Zr6FeSb2 [P31m], scandium dopant on a zirconium site (ScZr) (14-fold site), 1 in 18 | DFT (r2SCAN) | substitution energy: 0.07 eV
HfTiAg2 [P4mm], molybdenum dopant on a hafnium site (MoHf), 1 in 8 | r²SCAN+D3(BJ)-ATM+SOC (remark: doubtful: it includes the strain energy of another functional's geometry) | substitution energy: 1.38 eV
Zr4N3 [P-1], titanium dopant on a zirconium site (TiZr) (5-fold site), 1 in 16 | r²SCAN+SOC (remark: doubtful: it includes the strain energy of another functional's geometry) | substitution energy: 0.36 eV
PtTa2S6 [C2/m], P substituting for S (site 1 of 3), 1 in 18 | DFT (r2SCAN) (remark: doubtful: it includes the strain energy of another functional's geometry) | substitution energy: 1.70 eV
chalcopyrite zinc silicon diphosphide [I-42d], platinum dopant on a silicon site (PtSi), 1 in 10 | r²SCAN+rVV10 | substitution energy: 1.76 eV
BaLa2Se3 [P-3m1], tellurium dopant on a selenium site (TeSe) (next to 3 Ba and 3 La), 1 in 12 | AM05 (remark: doubtful: it includes the strain energy of another functional's geometry) | substitution energy: 0.92 eV
titanium [P6/mmm], substitutional aluminum dopant (AlTi) (14-fold site), 1 in 36 | SOGGA11 (remark: doubtful: it includes the strain energy of another functional's geometry) | substitution energy: -0.70 eV
TaW3S7Se [Pm], chlorine dopant on a sulfur site (ClS) (site 5 of 7), 1 in 28 | HSE06+D3(BJ) (remark: doubtful: it includes the strain energy of another functional's geometry) | substitution energy: -0.21 eV
V3Pd2 [I4/mmm], tantalum dopant on a vanadium site (Ta_V) (13-fold site), 1 in 15 | r²SCAN-L (remark: doubtful: it includes the strain energy of another functional's geometry) | substitution energy: -0.01 eV
L12 TiPt3 [Pm-3m], gold dopant on a titanium site (AuTi), 1 in 8 | DFT (PBEsol) (remark: doubtful) | substitution energy: 2.67 eV
NiRhF6 [R-3], magnesium dopant on a nickel site (MgNi), 1 in 4 | r²SCAN+rVV10 | substitution energy: -4.61 eV
RuSn2 [I4/mcm], osmium dopant on a ruthenium site (OsRu), 1 in 8 | DFT (PBEsol) | substitution energy: 0.85 eV
Mg2VO4 [Fd-3m], Cr substituting for V, 1 in 4 | DFT (PBEsol) | substitution energy: 1.67 eV
Ba8Sr6Ir [R-3], rubidium dopant on a barium site (RbBa) (12-fold site), 1 in 16 | PET-OMat-S (machine-learned potential) | substitution energy: 0.29 eV
NbAu3 [P4/mmm], silver dopant on a gold site (AgAu) (next to 8 Au and 4 Nb), 1 in 24 | hybrid DFT (HSE06) | substitution energy: 0.42 eV
rubidium iodate [Pmn21], fluorine dopant on an oxygen site (FO) (2-fold site), 1 in 24 | DFT (r2SCAN) | substitution energy: -0.66 eV
Mg2CdZnO4 [Pm], silver dopant on a cadmium site (AgCd) (site 1 of 2), 1 in 4 | hybrid DFT (HSE06) | substitution energy: 3.22 eV
monteponite (cadmium(II) oxide), vanadium dopant on a cadmium site, 1 in 16 | DFT (r2SCAN) (remark: doubtful: the run may have ended in a false, metastable or unconverged electronic or spin state) | substitution energy: -1.89 eV
La2Pd3IrSn4 [C222], indium dopant on a palladium site (InPd) (4-fold site), 1 in 9 | r²SCAN+rVV10 (remark: doubtful: it includes the strain energy of another functional's geometry) | substitution energy: 1.20 eV
In3Al3PAs5 [Pm], tellurium dopant on an arsenic site (TeAs) (site 3 of 5), 1 in 10 | DFT (LDA) (remark: doubtful: it includes the strain energy of another functional's geometry) | substitution energy: 0.77 eV
Mg4IrPtAl2 [P-6m2], silver dopant on a platinum site (AgPt), 1 in 4 | DFT (LDA) (remark: doubtful: it includes the strain energy of another functional's geometry) | substitution energy: 2.10 eV
Ta2Nb4As3P3 [Cm], molybdenum dopant on a niobium site (MoNb) (site 1 of 4), 1 in 12 | r²SCAN+SOC (remark: doubtful: it includes the strain energy of another functional's geometry) | substitution energy: 0.95 eV
Ba2SrCa [P4mm], magnesium dopant on a barium site (MgBa) (next to 8 Ba, 4 Ca and 2 Sr), 1 in 16 | BEEF-vdW (remark: doubtful: it includes the strain energy of another functional's geometry) | substitution energy: 0.34 eV
Al2AsSb [I-42d], gallium dopant on an aluminum site (GaAl), 1 in 20 | hybrid DFT (HSE06) (remark: doubtful: it includes the strain energy of another functional's geometry) | substitution energy: 0.21 eV